Computed values

r²SCAN+rVV10 gives CsZnInAs2 in C2/m an electron density of states mass of 0.93 m_e, an effective density of conduction states at 300 K of 2.3e+19 per cm³, a distance to the next conduction band of 0.26 eV, a hole mass of 0.59 m_e, a hole density of states mass of 1.4 m_e and an effective density of valence states at 300 K of 4.3e+19 per cm³. r²SCAN+U predicts that triclinic iron titanium oxide (Fe9Ti7O24) in P1 has an electron density of states mass of 14 m_e, an effective density of conduction states at 300 K of 1.3e+21 per cm³, a distance to the next conduction band of its spin of 0.05 eV, a distance to the conduction bottom of the other spin of 0.46 eV, a hole mass of 32 m_e and a hole density of states mass of 9.0 m_e. r²SCAN+rVV10 gives triclinic Rb2SnTe2S in P-1 an electron density of states mass of 0.68 m_e, an effective density of conduction states at 300 K of 1.4e+19 per cm³, a distance to the next conduction band of 0.23 eV, a hole mass of 2.1 m_e, a hole density of states mass of 3.0 m_e and an effective density of valence states at 300 K of 1.3e+20 per cm³. r²SCAN+rVV10 predicts that monoclinic rubidium terbium plutonium sulfide (Rb2Tb2PuS6) in C2/m has an electron density of states mass of 16 m_e, an effective density of conduction states at 300 K of 1.6e+21 per cm³, a distance to the next conduction band of its spin of 0.18 eV, a hole mass of 2.1 m_e, a hole density of states mass of 2.4 m_e and an effective density of valence states at 300 K of 9.3e+19 per cm³. r²SCAN gives tetragonal CaYbGe2N4 in I-4 an electron density of states mass of 0.38 m_e, an effective density of conduction states at 300 K of 5.9e+18 per cm³, a distance to the next conduction band of 1.35 eV and a distance to the next valence band of 0.00 eV. r²SCAN predicts that monoclinic ZnAsF5 in C2/c has an electron density of states mass of 12 m_e, an effective density of conduction states at 300 K of 1.1e+21 per cm³, a distance to the next conduction band of 0.00 eV, a hole mass of 2.8 m_e, a hole density of states mass of 7.3 m_e and an effective density of valence states at 300 K of 5e+20 per cm³. r²SCAN+rVV10 gives NaLiPo in P4/nmm an electron density of states mass of 0.15 m_e, an effective density of conduction states at 300 K of 1.5e+18 per cm³, a distance to the next conduction band of 0.58 eV, a hole mass of 0.59 m_e, a hole density of states mass of 3.0 m_e and an effective density of valence states at 300 K of 1.3e+20 per cm³. r²SCAN+U predicts that RaGdFe2O5 in P4/mmm has an electron density of states mass of 7.8 m_e, an effective density of conduction states at 300 K of 5.5e+20 per cm³, a distance to the next conduction band of its spin of 0.57 eV, a hole mass of 1.6 m_e, a hole density of states mass of 5.6 m_e and an effective density of valence states at 300 K of 3.3e+20 per cm³. r²SCAN gives Nd2Cu(SO4)2(TeO3)2 in P-1 an electron density of states mass of 19 m_e, an effective density of conduction states at 300 K of 2.1e+21 per cm³, a distance to the next conduction band of its spin of 2.06 eV, a hole density of states mass of 18 m_e, an effective density of valence states at 300 K of 2e+21 per cm³ and a distance to the next valence band of its spin of 0.22 eV. r²SCAN gives SrLa2WO7 in P21/c an electron density of states mass of 4.9 m_e, an effective density of conduction states at 300 K of 2.7e+20 per cm³, a distance to the next conduction band of 0.00 eV, a hole mass of 7.3 m_e, a hole density of states mass of 8.4 m_e and an effective density of valence states at 300 K of 6.1e+20 per cm³. r²SCAN gives rhombohedral Rb2Mg(SeO3)2 in R-3m an electron density of states mass of 8.5 m_e, an effective density of conduction states at 300 K of 6.3e+20 per cm³, a distance to the next conduction band of 0.26 eV, a hole mass of 5.8 m_e, a hole density of states mass of 15 m_e and an effective density of valence states at 300 K of 1.4e+21 per cm³. r²SCAN+rVV10 gives monoclinic C14H10CdN12S2 in C2/c an electron density of states mass of 5.7 m_e, an effective density of conduction states at 300 K of 3.5e+20 per cm³, a distance to the next conduction band of 0.00 eV, a hole mass of 10 m_e, a hole density of states mass of 12 m_e and an effective density of valence states at 300 K of 1e+21 per cm³.